First-principles data

A Zn atom (bonded to 4 O; 2.63 Å from the defect) at interstitial H (charge -1; as a hydroxyl; nearest metals Zn at 2.5 Å, Zn at 2.5 Å, Zn at 2.5 Å, Zn at 2.6 Å and Zn at 3.1 Å) in amorphous indium gallium zinc oxide with an atomic ratio of In:Ga:Zn = 1:1:4 was studied in HSE06 on r2SCAN geometries (remark: such values missed their lab check; a learned potential made the glass; metals trap two of the electrons, and in HSE06 such forms are almost never as stable as charge +1; the sign means little, as η is near 1), where its nuclear quadrupole coupling constant C_Q of ⁶⁷Zn equals 20.9 MHz.
The etch reaction MgF2(s) + HCOOH(g) → MgF(HCOO)(g) + HF(g) of MgF₂ (bulk) (P42/mnm) was studied in r2SCAN+rVV10, where its overall reaction energy per atom removed equals 3.92 eV.
Within r2SCAN-D4//ωB97X-D3(BJ), the gas-phase dissociative electron attachment e⁻ + SiCpF3 → SiF3⁻ + Cp (remark: not checked against measurements) is found to have a thermochemical onset at 0 K of 1.07 eV.
Within harmonic transition-state theory on r2SCAN+rVV10//rev-vdW-DF2, the reaction CHC(C)O* → CCO* + CH* on Ir(211) (remark: the same calculation in rev-vdW-DF2 missed its lab check on barriers) is found to have a log10(k_1/s⁻¹), forward step, T = 200 °C of 3.8, a log10(k_1/s⁻¹), forward step, T = 300 °C of 5.5, a log10(k_1/s⁻¹), forward step, T = 400 °C of 6.7 and a 300 °C reverse rate constant per site at unit coverages, log10(k/s⁻¹) of 4.0.
Within r2SCAN with HSE06 band edges, the point defect Taᵢ in HfO₂ (No. 137) (remark: a lower state may be missing; spin-orbit coupling matters here, and is left out; less sure for a partly filled d or f shell; the host's gap may be too narrow) is found to have a (3+/1+) level relative to the valence band maximum of 3.96 eV and a (3+/1+) level's depth below the conduction band minimum of 2.40 eV.
The (9 9 -2) surface of Ta (Im-3m) (unreconstructed, vicinal to (110)) was studied in RPBE on rescaled PBEsol geometries (remark: not checked against measurements), where its work function φ equals 4.29 eV.
Within DFT-r2SCAN, an O atom (bonded to 3 Ga; 3.58 Å from the defect) at an O vacancy holding one H (charge -1; as H on metal; the missing O was bonded to 4 Ga; nearest metals Ga at 1.7 Å, Ga at 2.0 Å, Ga at 2.2 Å, Ga at 2.2 Å and Ga at 3.3 Å) in indium gallium oxide (amorphous, 1 In per 2 Ga) (remark: such values missed their lab check; a learned potential made the glass; it may ionize in a larger cell; metals trap two of the electrons, and in HSE06 such forms are almost never as stable as charge +1) is found to have a ¹⁷O quadrupolar coupling constant C_Q of 6.04 MHz and an EFG asymmetry parameter η of 0.36.
gaseous GaMe2(OAc)⁻ (doublet, rearranged, anion of: (acetato)dimethylgallium) was studied in ωB97X-D3(BJ) (remark: the ion is at best metastable), where its Hirshfeld charge q(Ga) equals 0.18 e and its Hirshfeld atomic spin population of gallium equals 0.70.
Within LAK on r2SCAN geometries, a Zn atom (neighbours O at 1.86, 1.94, 2.14 and 2.17 Å; H at 1.76 Å; nearest metal Zn at 2.87 Å; 1.76 Å from the defect) at interstitial H (charge 0; as H on metal; nearest metals Zn at 1.8 Å, Ga at 3.1 Å, Zn at 3.2 Å, In at 3.2 Å and In at 3.3 Å) in a-InGaZnO₄ (low density, 5.24 g/cc) (remark: a learned potential made the glass; the isotropic part lacks core polarization; this form is never the stable one in HSE06) is found to have an isotropic part of the ⁶⁷Zn hyperfine interaction of -93.0 MHz, a smallest-magnitude principal value of the ⁶⁷Zn hyperfine tensor of -73.0 MHz, a principal ⁶⁷Zn hyperfine coupling constant of intermediate magnitude of -93.0 MHz and a largest-magnitude principal value of the ⁶⁷Zn hyperfine tensor of -114 MHz.
Within r2SCAN ΔSCF on HSE06 geometries, a Si atom (bonded to 1 H at 1.50 Å and 4 O at 1.65 to 1.78 Å; bonded to the added H; 5.1 Å into the amorphous SiO2 from the interface) at interstitial H (charge -1; 6.0 Å into the amorphous SiO2 from the interface) in a stack of SiO2 on Si(111) (remark: atoms' shifts narrowly missed their lab check; one small model of the interface; the frozen core made Si's shifts 12% too large in test molecules; includes this model's interface dipole) is found to have a silicon 2p core-electron binding energy relative to its average inside the Si with the defect absent of 1.94 eV.
Intact adsorbed tricarbonyl(1,3-cyclohexadiene)ruthenium on SiO₂ (amorphous, 4.1 surface OH per nm²) (coverage 0.69 per nm²) was studied in r2SCAN on r2SCAN+rVV10 geometries (remark: one small patch, and a learned potential made the glass; the surface is metastable, as it has a lower form), where its adsorption-induced vacuum level shift ΔE_vac (relative to the surface without adsorbate) equals -0.22 eV.
interstitial carbon close to the interface of SiO₂ with the (1-100) face of 4H-SiC (0.1 Å into the amorphous SiO2 from interface 1, bonded to 1 C + 1 O + 1 Si at charge +2, bonded to 1 C + 3 Si at charge -2, Fermi level at the VBM of 4H-SiC, against graphite) was studied in DFT-r2SCAN (remark: one site in one model; not checked against measurements), where its E_f (q = +2) equals 2.40 eV, its E_f (q = +1) equals 2.78 eV, its E_f (q = -1) equals 5.73 eV and its E_f (q = -2) equals 8.73 eV.
Within r2SCAN-D4/SMD//B3LYP-D4 with no outer waters, the aqueous conversion of [ScF(H2O)5]²⁺ (octahedral, singlet) to [ScF(H2O)7]²⁺ (dodecahedral, singlet) (balanced by liquid water) (remark: not checked against measurements) is found to have a standard Gibbs energy change at 25 °C of 22.6 kJ mol⁻¹.
F on O's site in amorphous Ga2O3 (Fermi level at the conduction band minimum, against ½F2 and ½O2) was studied in HSE06 (relaxed in HSE06) (remark: a learned potential made the glass; not checked against measurements), where its formation energy standard deviation among defect sites, charge +1 equals 0.39 eV and its formation energy standard deviation among defect sites, charge -1 equals 0.35 eV.
wurtzite Al0.67Sc0.33N with Zn on 18.8% of the cation sites and compensating vacancies on 6.25% of the N sites (stress-free, one quasi-random Al23Sc16Zn9N45 cell, single domain) was studied in DFT (LDA) (remark: the same calculation in r2SCAN+rVV10 missed its lab check), where its piezoelectric charge constant d33 equals 38.1 pm/V, its piezoelectric charge constant d31 equals -13.0 pm/V, its piezoelectric charge constant d15 equals -2.0 pm/V and its film piezoelectric modulus d33,f under substrate clamping, along c equals 17.38 pm/V.
A surface In atom (bonded to 5 O; 1.5 Å below the adsorbate-free surface's top heavy atom) beside the adsorbed product of the step O-H* + Hf(NEtMe)4 → O-Hf(NEtMe)3* + HNEtMe on hydroxylated bixbyite In2O3(111), with 3.4 bridging OH per nm² (coverage 0.56 per nm²) was studied in r2SCAN ΔSCF on r2SCAN+rVV10 geometries (remark: its lab check passed, but had no case like this; the product may have lower forms), where its initial-state contribution to the substrate-referenced indium 3d5/2 binding-energy shift equals 0.38 eV.
tetragonal (P42/nmc) HfO2 with La on 6.25% of the cation sites and W on 3.12% of the cation sites (stress-free, one quasi-random Hf29La2WO64 cell) was studied in r2SCAN+rVV10 (remark: the tetragonal cell is distorted, and is tetragonal only on average), where its effective coordination number of lanthanum equals 7.8, its mean bond length at La sites equals 2.414 Å, its effective coordination number of hafnium equals 6.6, its mean bond length at Hf sites equals 2.135 Å, its effective coordination number of tungsten equals 4.5 and its mean bond length at W sites equals 1.843 Å.
Within PBE0-D3(BJ)//ωB97X-D3(BJ), gaseous TaHCl2⁻ (quartet, anion of: dichlorohydridotantalum) (remark: a ground state's spin is unsure) is found to have a doublet–quartet electronic energy gap (E_D − E_Q) of 0.25 eV.
Within ωB97M-V//ωB97X-D3(BJ), gas-phase bond cleavage in WHF₅⁻ yielding WHF₄ + F⁻ (remark: not checked against measurements) is found to have a dissociation energy at 0 K of 4.06 eV.
substitutional Cu at a top-layer Si site of the Si-terminated tetragonal WSi₂(112) surface was studied in RPBE on rescaled rev-vdW-DF2 geometries (remark: the same calculation in rev-vdW-DF2 missed its lab check on pure metals), where its substitution energy of Cu for Si relative to bulk Cu and bulk Si equals 0.44 eV and its segregation energy E_seg with respect to the same type of site at a depth of 4.4 Å (negative if this site is favoured) equals -1.11 eV.
The point defect Ru(Al) in wurtzite AlN (charge +1, no free-carrier scattering, 1e20 defects/cm³, averaged over directions) was studied in r2SCAN + T-matrix and Boltzmann transport (remark: this method missed its lab check on dopants that give free carriers; the defect's scattering is probably a little low), where its phonon thermal conductivity k_ph at room temperature for a Casimir length of 20 nm equals 28.8 W/(m·K), its phonon thermal conductivity k_ph at room temperature for a Casimir length of 100 nm equals 58.3 W/(m·K) and its phonon thermal conductivity k_ph at room temperature for a Casimir length of 1000 nm equals 87.9 W/(m·K).
LuNiGa (Pnma) (r2SCAN structure, axes b < a < c) was studied in HSE06 + Boltzmann transport with a constant mean free path (remark: the same calculation in r2SCAN missed its lab check; so anisotropic that a polycrystal's value can lie far from the mean), where its single-band carrier concentration at 295 K from the absolute value of the mean R_H equals 2.76 ×10²² cm⁻³ and its μ_Hall/ℓ (T = 295 K, MFP ℓ in nm) equals 1.50 cm²/(V s).
Within ωB97M-V//ωB97X-D3(BJ), gaseous TaCl3(OMe) (name: trichloro(methoxo)tantalum) (remark: not checked against measurements) is found to have a vertical ionization potential of 7.36 eV, an adiabatic IE of 6.50 eV and a vertical EA of 0.85 eV.
Within HSE06 ΔSCF on r2SCAN+rVV10 geometries, a surface As atom (bonded to H and 3 Ga; 0.4 Å below the adsorbate-free surface's top heavy atom) beside reacted HBr (split into Br (on Ga) and H (on As)) on clean (110)-oriented GaAs surface (coverage 0.74 per nm²) (remark: its lab check passed, but had no case like this; other products may be lower) is found to have a ΔBE(As 3d5/2) vs. the substrate peak of 0.82 eV.